With r2SCAN+rVV10, we obtain for full-Heusler Co2FeAl (-3% biaxial strain in the (001) plane) a V/N of 10.9 Å3/atom.